ordered Na0.5Li0.5AsSe2 [Cm], under uniaxial strain of +2% in the [010] direction | DFT-PBEsol | longest distance from As to its first shell of neighbours 2.849 Å | mean transverse strain -0.452 %